DFT results

YIn₃N₄ [Pm3̄m], nitrogen-site carbon (CN) (next to 4 In and 2 Y), 1 in 16
functional: GGA-PBEsol
density of states within about 0.4 eV of the Fermi level: 0.269 states/eV per atom

In₂GaAsSb₂(0 1 0) slab [Imm2], 8.6 Å film
functional: r2SCAN meta-GGA
remark: doubtful
density of states within about 0.2 eV of the Fermi level: 0.528 states/eV per atom

TaWS₂Se₂ [P6̄m2], selenium-site bismuth (BiSe), 1 in 8
functional: vdW-DF-cx
remark: doubtful: the cells may differ in a second way, such as a distortion that only some of them made, so their differences needn't come from the stated change
density of states within about 0.4 eV of the Fermi level: 0.459 states/eV per atom

WMoSe₄ [Pmmn], neutral molybdenum self-interstitial (Moᵢ), 24-atom cell, from the pure elements
functional: vdW-DF2
remark: doubtful: it includes the strain energy of another functional's geometry
formation energy: 4.59 eV

Ga₂AlAs₃(0 1 0) slab [Imm2], 12.1 Å film
functional: DFT-LDA
computed band gap: 0.84 eV

rock-salt PbSe [Fm-3m], (001) surface, 18.3 Å film
functional: SCAN
remark: doubtful: it includes the strain energy of another functional's geometry
surface energy: 0.23 J/m²

MnFe₆(0 0 1) slab [C2/m], 7.2 Å film
functional: MACE-MPA-0 (machine-learned potential)
surface energy: 2.79 J/m²

TaNbFe4Al2 [R-3m], (11-20) surface, 4.2 Å film
functional: GGA-PBEsol
remark: doubtful
work function: 4.60 eV